With r2SCAN+rVV10, we obtain for a Si atom (in C3H9NSi; bonded to N and C, and to O of the surface) of the adsorbed product of the step O-SiMe2(NMe2)* + H → O-SiMe(NMe2)* + CH4 (earlier: SiMe2(NMe2)2 binds at O-H and loses NMe2 as HNMe2) on α-cristobalite SiO$_{2}$ (101) with silanol number α$_{OH}$ = 4.9 nm⁻² (single silanols) (adsorbate coverage of 0.61 per nm²) (remark: the product may have lower forms) a d(Si–N) of 1.76 angstrom, a d(Si–C) of 1.86 angstrom, a Si–O bond length to the surface of 1.64 angstrom and a vertical distance above the highest heavy atom of the adsorbate-free surface of 1.6 angstrom. Calculations on a surface Si atom (bonded to N and 2 Si, and to O of the adsorbate; 1.5 Å below the adsorbate-free surface's top heavy atom) beside reacted H2O2 (split into H2O (with no bond to the surface) and O (on Si)) on (NH$_{2}$ + H)/Si(100)-(2×1) (one pair per dimer, all NH$_{2}$ on one side of the row) (adsorbate coverage of 0.85 per nm²) with r2SCAN+rVV10 (remark: other products may be lower) yield a d(Si–N) of 1.71 angstrom, a length of the shortest silicon–silicon bond of 2.35 angstrom, a max. Si-Si bond distance of 2.38 angstrom and a silicon–oxygen bond distance to the adsorbate of 1.66 angstrom. Calculations on antisite Si on the N sublattice ($\mathrm{Si_{N}}$) in beta-silicon nitride [P6$_{3}$/m] (charge state +1, C3 symmetry) with HSE06 at r2SCAN's lattice yield a length of the defect's Si-N bond of 1.930 angstrom. With r2SCAN+rVV10, we obtain for a Si atom (bonded to 2 N and 2 C) of intact adsorbed SiMe2(NMe2)2 on bare TiN(100) (coverage 0.86 per nm²) a d(Si–N) of 1.79 angstrom, a shortest Si–C bond length of 1.86 angstrom, a longest Si-C bond distance of 1.88 angstrom and a vertical distance above the highest heavy atom of the adsorbate-free surface of 3.2 angstrom. Calculations on a Si atom (in C4H10NSi; bonded to N, and to 3 Ir of the surface) of reacted SiH3(NEt2) (split into C4H10NSi (on Ir) and 3 × H (on Ir)) on bare Ir(111) (coverage 0.98 per nm²) with r2SCAN+rVV10 (remark: other products may be lower) yield a d(Si–N) of 1.69 angstrom, a shortest Si–Ir bond length to the surface of 2.29 angstrom, a maximum bond length r$_{max}$(Si–Ir_surf) of 2.36 angstrom and a vertical distance above the highest heavy atom of the adsorbate-free surface of 1.8 angstrom. With r²SCAN, we obtain for Si on B's site next to a vacancy of B in BN [F-43m] (charge -1, Cs symmetry) a d$_{min}$(Si–N) at the defect of 1.612 angstrom and a net μ$_{spin}$ of 1 μB.